DFT results

When F on O's site next to N on O's site in hexagonal La2O3 in P-3m1 (charge -1, spin 1/2, on the O site with 6 La at a mean 2.73 Å and the O site with 4 La at a mean 2.39 Å, about Cs symmetry, nucleus: La with 7 O at 2.31 to 2.77 Å, 3.96 Å from the atom with the most spin) is calculated with DD-PBE0 on HSE06 geometries (remark: hardly checked against measurements for such a metal; this charge is never the stable one; the defect's images may have set the spin's place; the orbital term is left out, and may be large; the isotropic part lacks core polarization), the ¹³⁹La isotropic hyperfine coupling constant is 16.1 MHz and the b(¹³⁹La) (A∥ = a_iso + 2b) is 0.39 MHz.